uncovered W(110) vs. NH2/NH-terminated amorphous Si3N4 (4.3 and 4.3 per nm² respectively), initial uptake of triethylaluminium after the inhibitor aniline (100 Pa; a full layer wherever it stays), precursor partial pressure 10 Pa by transition-state theory on rev-vdW-DF2//r2SCAN+rVV10 (no better than guessing on published processes) (remark: this method missed its lab check on sticking probabilities; first steps on ideal surfaces, not a film's selectivity; one patch of a glass that a learned potential made; the slab has a lower form; this approach missed its lab check on selectivity; uptake on W(110) may be too high) => log10[uptake rate on W(110) / uptake rate on Si3N4] at 150 °C 0.1, log10[uptake rate on W(110) / uptake rate on Si3N4] at 250 °C 0.9, log10[uptake rate on W(110) / uptake rate on Si3N4] at 350 °C 0.9